formula; system; theory; remark; log10 of the reaction rate per free site in s⁻¹ from the gas at 1 Torr and 400 °C; log10 of the reaction rate per free site in s⁻¹ from the gas at 1 Torr and 600 °C; log10 of the reaction rate per free site in s⁻¹ from the gas at 1 Torr and 800 °C; log10 of the reaction rate per free site in s⁻¹ from the gas at 1 Torr and 1000 °C
(2×1) phase of Br-covered Si(001); reaction H(g) + Br* → HBr(g) (abstraction by a radical) at a surface Si atom, A = 2.36 nm² per surface cell; transition-state theory on HSE06-D3(BJ)//r2SCAN+rVV10 with a ωB97M-V cluster correction; r2SCAN+rVV10 missed its lab check on barriers; 3.2; 3.8; 4.2; 4.5